## Hg3SSe2 (space group Cmc21)
r2SCAN results
formation energy per atom: -0.2 eV/atom

## NiPt<sub>2</sub>Ta (space group Pmmn)
PET-OMat-S (machine-learned potential) results
formation energy per atom: -0.7 eV/atom

## W2Mo2RuRhCo10 (space group Imm2)
PET-OMat-S (machine-learned potential) results
formation energy per atom: -0.1 eV/atom

## CaO<sub>9</sub>Sn<sub>4</sub> (space group C2)
r2SCAN results
formation energy per atom: -1.9 eV/atom